Computed values

PBEsol predicts that the band of the Si-O stretch of O bonded to Ru and Si (one mode per cell) at the reacting site after the step O-H* + RuCp2 → O-Ru(C5H5)* + CpH on α-cristobalite SiO2(101) with a single-silanol density of 4.9 nm⁻² (in-plane cell area of 1.6 nm²) (remark: the product may have lower forms) has an average interatomic distance in the bonds that stretch of 1.605 Å.
r2SCAN gives Mg on Hf's site next to interstitial Cu in monoclinic HfO2 in P21/c (charge -1, atom: Cu with 5 O at 2.04 to 2.16 Å, 1 Mg at 2.41 Å and 1 Hf at 2.70 Å, part of the defect) a ground-state Bader charge of Cu of 0.65 e.
collision-limit rate theory on PW6B95-D3(BJ)//ωB97X-D3(BJ) predicts that the gas-phase ligand exchange Mo((CH3)3CN)2Cl2 + BH3 → MoH((CH3)3CN)2Cl + BH2Cl (remark: not checked against measurements; no saddle was found, and the real rate may be far lower; the pair may be trapped as a complex) has a base-10 logarithm of an upper limit to the limiting high-pressure rate constant k_∞ in cm³ molecule⁻¹ s⁻¹ at 100 °C of -11.8, a base-10 logarithm of an upper limit to the limiting high-pressure rate constant k_∞ in cm³ molecule⁻¹ s⁻¹ at 200 °C of -11.0, a base-10 logarithm of an upper limit to the limiting high-pressure rate constant k_∞ in cm³ molecule⁻¹ s⁻¹ at 300 °C of -10.5 and a base-10 logarithm of an upper limit to the limiting high-pressure rate constant k_∞ in cm³ molecule⁻¹ s⁻¹ at 400 °C of -10.1.
r²SCAN+rVV10 predicts that the etch step F(g) → F (on the site's own Si), with the surface's Ge-Si (the named bond) parted (the first reaction of F• near the Si-Ge back bond of (*Ge)2(*SiF)SiF; Ge in place of two of the site's Si neighbours) on silicon (100)-(2×1) with a single fluorine on each dimer atom (surface area of 1.18 nm² per cell) (remark: its electronic state is in doubt) has a ΔE_ZPE for the reaction, from isolated reactants to product of 0.06 eV.